First-principles data

formula; case; theory; breaking Cl–Cl bond length [angstrom]; breaking Cl···Cl Mayer bond order; Mo···Cl distance, shorter forming bond [angstrom]; Mayer bond order between Mo and Cl in the shorter forming bond; Mo-Cl distance of the longer forming bond [angstrom]; Mayer bond index of the longer forming Mo-Cl bond
TS of the oxidative addition MoCl₄(g) + Cl₂(g) → MoCl₆(g); on the S = 1 surface; ωB97X-D3(BJ); 2.15; 0.77; 2.61; 0.48; 2.65; 0.49